First-principles data

Task: estimate the DFT-r2SCAN result for the recoil ejection of HfS4 from the surface of rearranged form of bare monoclinic HfO2(001), then modified (O replaced by S: 8.5 per nm²) (kick along the outward normal to the group HfS4 as a whole with ligands that it shared with its neighbours, which has 2 Hf-O and 7 S-Hf bonds to the surface and whose Hf lies 1.38 Å below the highest atom, 1.06 nm² cell at 0 K) (remark: not checked against measurements).
Answer: frozen-geometry removal energy E_rem of neutral HfS4 20.45 eV

Task: estimate the RPBE on r2SCAN geometries result for the recoil ejection of H from the surface of HCl-modified Ge(100) (0.8 HCl nm⁻² added to the bare p(2×2) buckled-dimer surface) (momentum imparted along the outward normal to H lying 0.52 Å below the uppermost atom and held to the surface by 1 H-Ge bond, 1.28 nm² surface cell at 0 K) (remark: the same calculation in r2SCAN missed its lab check on differences between elements' cohesive energies).
Answer: unrelaxed removal energy of neutral H (all atoms fixed) 2.91 eV

Task: estimate the PBEsol on r2SCAN geometries result for the recoil ejection of SiF3 from the surface of Si0.5Ge0.5(100)-(2×1), with one H on each dimer atom, then modified (added HF: 4.9 per nm²) (kick along the outward normal to the group SiF3 as a whole, which has 1 Si-Ge bond to the surface and whose Si lies 1.44 Å below the highest atom, 1.22 nm² cell at 0 K) (remark: not checked against measurements).
Answer: frozen-geometry removal energy E_rem of neutral SiF3 3.30 eV